At the r²SCAN+rVV10 with HSE06 band edges level, a missing Zr atom (VZr) in ZrS3 (P21/m, monoclinic) (remark: further charges may be stable) shows a unpaired electrons (charge +1) of 1, a unpaired electrons (charge 0) of 0.00, a unpaired electrons (charge -1) of 1 and a unpaired electrons (charge -2) of 0.00.

At the r²SCAN with HSE06 band edges level, As on Mg's site in Mg2AsN3 (Cmc21) (remark: further charges may be stable) shows a unpaired electrons (charge +3) of 0.00, a unpaired electrons (charge +1) of 0.00, a unpaired electrons (charge 0) of 1 and a unpaired electrons (charge -1) of 0.00.

At the r²SCAN+rVV10 with HSE06 band edges level, N replacing As (NAs) in Ca4As3 (Pbam, orthorhombic) (on the 8i (0.16, 0.18, 0.23) site) (remark: further charges may be stable) shows a unpaired electrons (charge +2) of 0.00, a unpaired electrons (charge 0) of 0.00 and a unpaired electrons (charge -1) of 1.

At the r²SCAN with HSE06 band edges level, Cr replacing Te (CrTe) in BaGeTeO6 (P312, trigonal) shows a unpaired electrons (charge +2) of 0.00, a unpaired electrons (charge +1) of 1, a unpaired electrons (charge 0) of 0.00, a unpaired electrons (charge -1) of 1, a unpaired electrons (charge -2) of 2 and a unpaired electrons (charge -4) of 2.

At the r²SCAN+rVV10 with HSE06 band edges level, a missing Te atom (VTe) in Cu2HgSiTe3Se (Cm, monoclinic) (site at 0.64 0 0.21, multiplicity 2, Wyckoff letter a) (remark: further charges may be stable) shows a unpaired electrons (charge -1) of 1.

At the r²SCAN with HSE06 band edges level, Mg replacing Y (MgY) in NaY(PO4)F (C2/m, monoclinic) (remark: further charges may be stable) shows a unpaired electrons (charge 0) of 1 and a unpaired electrons (charge -1) of 0.00.

At the r²SCAN+rVV10 with HSE06 band edges level, O replacing Cl (OCl) in DyAl3Cl12 (P3112, trigonal) (Wyckoff position 6c at (0.28, 0.13, 0.38)) shows a unpaired electrons (charge +1) of 0.00, a unpaired electrons (charge 0) of 1 and a unpaired electrons (charge -1) of 0.00.

According to r²SCAN with HSE06 band edges, interstitial Lu (Lu_i) in Lu4Zr3O12 (P1, triclinic) (remark: further charges may be stable) has a unpaired electrons (charge +3) of 0.00, a unpaired electrons (charge +2) of 1, a unpaired electrons (charge +1) of 2, a unpaired electrons (charge 0) of 1, a unpaired electrons (charge -1) of 0.00 and a unpaired electrons (charge -3) of 0.00.